First-principles data

- zinc-blende GaAs (F-43m), Zr on Ga's site, charge +1, atom: As with 4 Ga at 2.45 to 2.46 Å, 4.7 Å from the defect: HSE06 ΔSCF on r2SCAN geometries (remark: such values missed their lab check; one k-point can split like atoms by about 0.3 eV) E_B(As 3d) − E_B(As 3d, perfect crystal) 0.22 eV